| compound | space group | functional | G0W0 hole density-of-states effective mass [m₀] |
|---|---|---|---|
| O₁₂Ra₄SnTi₂Zr | P6₃mc, No. 186 | G0W0@r²SCAN, with spin-orbit coupling where it matters, at 300 K | 3.87 |